DFT results

Al2 Mo4 Ta1 W1 (R$\bar{3}$m), Al$_\text{Mo}$[0] (8-fold site), pure-element reservoirs, 32-atom supercell by AM05 (remark: doubtful: it includes the strain energy of another functional's geometry) -> defect formation enthalpy ΔH$_f$ -0.53 eV
Ta4VN5 (P-6m2), neutral Ta vacancy (site 2 of 2), 40-atom cell, from the pure elements by PBEsol -> defect formation enthalpy ΔH$_f$ 3.91 eV
CsNaC2 (Pbcm), neutral C vacancy (5-fold site), 32-atom cell, from the pure elements by r2SCAN+D3(BJ) (remark: doubtful: a label or description may not fit the structure that was computed) -> defect formation enthalpy ΔH$_f$ 3.50 eV
HgZn5S3Se3 (Pmm2), neutral Se vacancy (site 2 of 3), 24-atom cell, from the pure elements by HSE06 (remark: doubtful: it includes the strain energy of another functional's geometry) -> defect formation enthalpy ΔH$_f$ 3.38 eV